DFT results

r2SCAN gives ThCr2Si2-type BaRh2As2 in I4/mmm an average DOS within approximately ±0.4 eV of the Fermi level of 0.599 states/eV per atom. r2SCAN gives Mo4Cr4CN7 in P3m1 (remark: doubtful) an average DOS within approximately ±0.4 eV of the Fermi level of 0.544 states/eV per atom. PBE predicts that Ga2AlN2P in P3m1 has an average DOS within approximately ±0.4 eV of the Fermi level of 0.066 states/eV per atom. PBE predicts that PdNiSi4 in R-3m has an average DOS within approximately ±0.4 eV of the Fermi level of 0.316 states/eV per atom. r2SCAN predicts that a neutral missing niobium atom (next to 2 C and 4 N) in Ti2NbCN2 in Amm2 (calculated in a cell of 24 atoms) has an average DOS within approximately ±0.4 eV of the Fermi level of 0.340 states/eV per atom. PBEsol predicts that manganese substituting for copper in Cu3Ni in Pm-3m (8.33% Mn-doped) has an average DOS within approximately ±0.4 eV of the Fermi level of 0.472 states/eV per atom, a spin polarization P close to the Fermi level of -0.74 %, a total spin moment m_s of the cell of 4.262 Bohr magnetons and a largest atomic spin magnetic moment of 3.347 Bohr magnetons. r2SCAN gives cadmium substituting for aluminum (next to 8 Al, 3 Mo and 1 Ti) in TiMoAl6 in C2/m (1 out of 18) an average DOS within approximately ±0.4 eV of the Fermi level of 0.279 states/eV per atom. LDA gives zinc substituting for indium in InBP2 in R3m (1 out of 7) an average DOS within approximately ±0.4 eV of the Fermi level of 0.133 states/eV per atom.